Computed values

When CrB-type scandium monosilicide in Cmcm is calculated with DFT-r2SCAN, the n(Sc 3d) per atom summed over filled states is 2.0, the occupied Sc 3d band centre relative to EF is -1.88 eV, the n(Si 3p) per atom summed over filled states is 3.1 and the occupied Si 3p band centre relative to EF is -3.32 eV.